Computed values

Al3P2Sb in Imm2, orthorhombic by HSE06 -> enthalpy of formation -0.5 eV per atom
Pb5S2SeTe2 in Imm2, orthorhombic by PBEsol -> enthalpy of formation -0.5 eV per atom
NaSnBr3 in Cmc21 by LDA (remark: doubtful: it includes the strain energy of another functional's geometry) -> enthalpy of formation -1.3 eV per atom
Ni5Pd7 in C2/m, monoclinic by MACE-MPA-0 (machine-learned potential) -> enthalpy of formation 0.0 eV per atom
GaInAuCa in Cmc2_1, orthorhombic by PBEsol -> enthalpy of formation -0.6 eV per atom
Rb5Cl4I in C2/m, monoclinic by vdW-DF2 -> enthalpy of formation -2.1 eV per atom
Ni3Pt4Co2 in C2/m, monoclinic by PBEsol -> enthalpy of formation -0.1 eV per atom
Al4GaInAs6 in Cm, monoclinic by GAM -> enthalpy of formation 0.1 eV per atom
Al2YLa in P4/mmm, tetragonal by MS1 (remark: doubtful: it includes the strain energy of another functional's geometry) -> enthalpy of formation -0.4 eV per atom
potassium silver carbonate in Ibca, orthorhombic by r²SCAN -> enthalpy of formation -1.4 eV per atom
BeMgSe2 in I-42d, tetragonal by r²SCAN+D3(BJ) (remark: doubtful: it includes the strain energy of another functional's geometry) -> enthalpy of formation -1.2 eV per atom
InAuZr in P6_3mc, hexagonal by HSE06 (remark: doubtful: it includes the strain energy of another functional's geometry) -> enthalpy of formation -0.5 eV per atom
BiCuCa in P-62m, hexagonal by PBEsol -> enthalpy of formation -0.4 eV per atom
AuAgB2O4 in C2, monoclinic by MACE-MPA-0+D3(BJ) (machine-learned potential) -> enthalpy of formation -1.5 eV per atom
ScGeSe3 in Cmc2_1, orthorhombic, freestanding sheet, 1 layer by r²SCAN (remark: doubtful: it includes the strain energy of another functional's geometry) -> enthalpy of formation -1.0 eV per atom
Ti3Hf5C8 in C2/m, monoclinic by r²SCAN -> enthalpy of formation -0.6 eV per atom